Computed values

| Crystal | Space group | System | Theory | Remark | Result |
|---|---|---|---|---|---|
| Zn$_4$InGaO$_7$ | P6$_3$/mmc | uniaxial [1$\bar{1}$00] strain of +2% | PBEsol | - | ΔE vs. the undeformed cell 2.066 meV atom⁻¹; uniaxial normal stress (compression negative) 2.858 GPa |
| tetragonal barium titanium oxide | - | -2.4% (110) biaxial strain, out-of-plane dimension fixed | SOGGA | - | ΔE vs. the undeformed cell 17.76 meV atom⁻¹; average in-plane stress (σ$_{xx}$ + σ$_{yy}$)/2 (tensile > 0) -9.799 GPa |
| MgAg$_2$SiTe$_4$ | I$\bar{4}$2m | -3% (100) biaxial strain, out-of-plane dimension fixed | r2SCAN | - | ΔE vs. the undeformed cell 17.58 meV atom⁻¹; average in-plane stress (σ$_{xx}$ + σ$_{yy}$)/2 (tensile > 0) -3.203 GPa |
| Na2SiSeO6 | R3 | +2.25% biaxial strain in the (11-20) plane | r2SCAN-L | - | ΔE vs. the undeformed cell 5.562 meV atom⁻¹; average in-plane stress (σ$_{xx}$ + σ$_{yy}$)/2 (tensile > 0) 4.189 GPa |
| PbSnSSe | P2/m | uniaxial [100] strain of -1% | r2SCAN+rVV10 | - | ΔE vs. the undeformed cell 0.381 meV atom⁻¹; uniaxial normal stress (compression negative) -0.473 GPa |
| beryllium telluride | F$\bar{4}$3m | uniaxial [001] strain of +1.5% | TM | - | ΔE vs. the undeformed cell 1.191 meV atom⁻¹; uniaxial normal stress (compression negative) 1.174 GPa |
| ordered Ga$_{0.75}$Al$_{0.25}$P$_{0.25}$As$_{0.75}$ | P3m1 | under biaxial strain of -2% in the (0001) plane | PBEsol | - | ΔE vs. the undeformed cell 9.843 meV atom⁻¹; average in-plane stress (σ$_{xx}$ + σ$_{yy}$)/2 (tensile > 0) -3.692 GPa |
| SnSi$_5$ | P3m1 | under biaxial strain of -1.5% in the (0001) plane | r2SCAN | - | ΔE vs. the undeformed cell 6.303 meV atom⁻¹; average in-plane stress (σ$_{xx}$ + σ$_{yy}$)/2 (tensile > 0) -3.082 GPa |
| SnSi$_4$Ge$_2$C | Cm | under biaxial strain of -1.5% in the (001) plane | HISS | doubtful | ΔE vs. the undeformed cell 6.088 meV atom⁻¹ |
| r-boron nitride | - | uniaxial [11$\bar{2}$0] strain of +1% | GFN1-xTB (tight binding) | - | ΔE vs. the undeformed cell 2.180 meV atom⁻¹; uniaxial normal stress (compression negative) 7.521 GPa |
| BaCaBeSb2 | Cmc21 | -0.8% biaxial strain in the (100) plane | r2SCAN | - | ΔE vs. the undeformed cell 0.886 meV atom⁻¹; average in-plane stress (σ$_{xx}$ + σ$_{yy}$)/2 (tensile > 0) -0.596 GPa |
| CaPd$_2$AsP$_3$ | Imm2 | under biaxial strain of +2.4% in the (001) plane | BEEF-vdW | - | ΔE vs. the undeformed cell 11.33 meV atom⁻¹; average in-plane stress (σ$_{xx}$ + σ$_{yy}$)/2 (tensile > 0) 3.512 GPa |
| ordered Sn$_{0.6}$Ge$_{0.4}$S$_2$ | P$\bar{3}$m1 | under biaxial strain of -0.8% in the (0001) plane | rVV10 | - | ΔE vs. the undeformed cell 1.269 meV atom⁻¹; average in-plane stress (σ$_{xx}$ + σ$_{yy}$)/2 (tensile > 0) -1.156 GPa |
| InAl$_2$P$_2$Sb | P3m1 | under biaxial strain of +1.2% in the (0001) plane | r2SCAN | - | ΔE vs. the undeformed cell 2.878 meV atom⁻¹; average in-plane stress (σ$_{xx}$ + σ$_{yy}$)/2 (tensile > 0) 1.577 GPa |
| Sc3Al2N5 | R-3m | +2% biaxial strain in the (0001) plane | CHGNet 0.3.0+D3(BJ) (machine-learned potential) | - | ΔE vs. the undeformed cell 8.147 meV atom⁻¹; average in-plane stress (σ$_{xx}$ + σ$_{yy}$)/2 (tensile > 0) 6.360 GPa |
| antiperovskite Sr3PbO | Pm-3m | +1% biaxial strain in the (110) plane | PET-OMAD-S (machine-learned potential) | - | ΔE vs. the undeformed cell 1.728 meV atom⁻¹; average in-plane stress (σ$_{xx}$ + σ$_{yy}$)/2 (tensile > 0) 1.020 GPa |
| InGaTe2 | P3m1 | +1.2% biaxial strain in the (0001) plane | r2SCAN+D3(BJ) | - | ΔE vs. the undeformed cell 2.250 meV atom⁻¹; average in-plane stress (σ$_{xx}$ + σ$_{yy}$)/2 (tensile > 0) 0.892 GPa |
| NbAs | I41md | +1% biaxial strain in the (110) plane | HISS | - | ΔE vs. the undeformed cell 4.636 meV atom⁻¹; average in-plane stress (σ$_{xx}$ + σ$_{yy}$)/2 (tensile > 0) 4.264 GPa |
| LaYV$_2$O$_8$ | I$\bar{4}$ | -3% (100) biaxial strain, out-of-plane dimension fixed | r2SCAN | - | ΔE vs. the undeformed cell 24.15 meV atom⁻¹; average in-plane stress (σ$_{xx}$ + σ$_{yy}$)/2 (tensile > 0) -10.95 GPa |
| HgZn$_5$S$_4$Te$_2$ | R3 | +3% [11$\bar{2}$0]/[0001] shear strain | Stillinger-Weber (force field) | - | ΔE vs. the undeformed cell 1.866 meV atom⁻¹; shear stress 0.836 GPa |
| BeCN$_2$ | I$\bar{4}$m2 | uniaxial [001] strain of +1% | LDA | - | ΔE vs. the undeformed cell 1.138 meV atom⁻¹; uniaxial normal stress (compression negative) 4.343 GPa |
| Rb$_2$BiSbO$_4$ | C2 | uniaxial [100] strain of +3% | PBEsol | - | ΔE vs. the undeformed cell 1.884 meV atom⁻¹; uniaxial normal stress (compression negative) 0.959 GPa |
| bismuth oxyselenide | I4/mmm | +4.5% [001]/[110] shear strain | PET-MAD-S 1.6 (machine-learned potential) | - | ΔE vs. the undeformed cell 1.701 meV atom⁻¹; shear stress 0.697 GPa |
| Cs$_3$H$_2$F | Immm | under biaxial strain of +0.75% in the (001) plane | PBEsol | - | ΔE vs. the undeformed cell 0.271 meV atom⁻¹; average in-plane stress (σ$_{xx}$ + σ$_{yy}$)/2 (tensile > 0) 0.199 GPa |